First-principles data

DFT (r2SCAN) gives NiAu8 in I4/mmm (remark: doubtful: it includes the strain energy of another functional's geometry) a ΔEf of 0.1 eV atom⁻¹.
DFT (r2SCAN) gives Sn_Pt in A15 Cr3Pt (on 1 of 8 sublattice sites) a unit-cell parameter a of 4.654 Å, a doped-site bond distance d_avg, averaged over the 12 nearest neighbours of 2.661 Å and a ΔV_atom/V_atom of 1.184 %.
PBEsol+D3 predicts that Pb substituting for Ga in In2Ga2PAs3 in P-4m2 (1 in 8) has a calculated occupied-unoccupied gap of 0.000 eV.
r2SCAN+SOC predicts that Ti4Pd in I4/mmm has an electronic density of states near the Fermi level (within about 0.4 eV) of 1.209 states/eV per atom.
DFT (r2SCAN) gives V_Ga^0 (next to 2 Ga and 8 Ti) in Ti5Ga3 in C2/c (supercell size: 32 atoms) a mean outward relaxation of the nearest neighbours around the defect of -0.024 Å and a max. displacement of host atoms of 0.139 Å.
HSE06+D3(BJ) gives Au_In in Bi2Te3-type indium(III) telluride in R-3m (x_Au = 7.14%) an electronic density of states near the Fermi level (within about 0.4 eV) of 0.276 states/eV per atom.
DFT (r2SCAN) predicts that YScRhPt (110) in P4mm (4.7 Å thick layer) has a calculated band gap of 0.0 eV.
rMS-RPBEl predicts that Sn_Al in CuAlSSe in Cc (on 1 of 10 sublattice sites) has a total magnetic moment per cell of 0.997 μB and a max. atomic spin moment ms of 0.178 μB.